Calculated properties

Ta2VSiC4 [P3m1] by r²SCAN => lowest optical phonon at the zone centre (negative if imaginary) 74.40 cm⁻¹
cubic ordered Al0.75In0.25Se [Pm-3m, cubic], +1.6% [110] uniaxial strain by PBEsol => lowest optical phonon at the zone centre (negative if imaginary) 54.63 cm⁻¹
tetragonal Ba2 Cl1 In1 O3 [P4/nmm, tetragonal] by PBEsol => lowest optical phonon at the zone centre (negative if imaginary) 38.94 cm⁻¹, mean electronic relative permittivity 4.233, long-wavelength refractive index (mean over directions) 2.057, birefringence (extraordinary less ordinary index) -0.018
V3W [Fm-3m] by LDA => lowest optical phonon at the zone centre (negative if imaginary) 211.9 cm⁻¹
WC-type ZrS [P-6m2, hexagonal], +2% biaxial strain in (10-10), no Poisson relaxation by PET-OMAD-S (machine-learned potential) => lowest optical phonon at the zone centre (negative if imaginary) 291.5 cm⁻¹
tetragonal Cu1 P2 Si1 [I-42d, tetragonal] by HSE06 => lowest optical phonon at the zone centre (negative if imaginary) 99.19 cm⁻¹
tetragonal Lu1 Zr3 [P4/mmm, tetragonal] by PBEsol => lowest optical phonon at the zone centre (negative if imaginary) 65.56 cm⁻¹
cubic Cu6 O8 Si1 [F-43m, cubic] by r²SCAN => lowest optical phonon at the zone centre (negative if imaginary) -42.00 cm⁻¹